{"formula": "trigonal Na₂ThAs₂", "sg": "P3̄m1", "case": "(101̄1) face, slab thickness = 13.7 Å", "xc": "PBEsol", "ionization potential [eV]": 4.36}
{"formula": "orthorhombic ScAuSnS₂Se", "sg": "Cmcm", "case": "(010) face, slab thickness = 21.0 Å", "xc": "vdW-DF2", "ionization potential [eV]": 5.17}
{"formula": "orthorhombic barium zincate (BaZnO₂)", "sg": "Pna2₁", "case": "(010) face, slab thickness = 7.3 Å", "xc": "r²SCAN+D3(BJ)", "ionization potential [eV]": 4.16}
{"formula": "rhombohedral silicon phosphide (SiP)", "sg": "R3m", "case": "2D sheet, 4-layer-thick film", "xc": "r²SCAN+D3(BJ)", "remark": "doubtful", "ionization potential [eV]": 5.29}